Computed values

MnTi2B2 in P4/mbm, #127
functional: DFT-r2SCAN
bulk resistivity times mean free path, ρ0λ: 19.3 10⁻¹⁶ Ω m²
best-axis ρλ product: 10.5 10⁻¹⁶ Ω m²
ρλ along the worst axis: 33.1 10⁻¹⁶ Ω m²
degree of current spin polarization (negative when minority-spin dominated): 0.00 %

Sc3SbTe2 in R-3m
functional: r2SCAN+rVV10
bulk resistivity times mean free path, ρ0λ: 21.9 10⁻¹⁶ Ω m²
best-axis ρλ product: 19.7 10⁻¹⁶ Ω m²
ρλ along the worst axis: 23.2 10⁻¹⁶ Ω m²
degree of current spin polarization (negative when minority-spin dominated): 0.00 %